First-principles data

CuCo₃NbTa (R3m), Ti incorporated on the Ta sublattice (Ti_{Ta}), substitution level 1/4 by DFT (PBEsol) → substitutional energy -0.26 eV
ZrTiAs2 (P63mc), Mo substituting for Ti, 1 in 8 by PET-OMat-S (machine-learned potential) → substitutional energy 2.09 eV
MoTiHf₂N₂ (Amm2), S incorporated on the N sublattice (S_{N}) (next to 4 Hf, 1 Mo and 1 Ti), substitution level 1/8 by r2SCAN meta-GGA (remark: doubtful) → substitutional energy 2.39 eV
Sn₂Si₅Ge₇ (I4̄m2), As incorporated on the Ge sublattice (As_{Ge}) (site 1 of 4), substitution level 1/14 by r2SCAN+SOC (remark: doubtful: it includes the strain energy of another functional's geometry) → substitutional energy 0.58 eV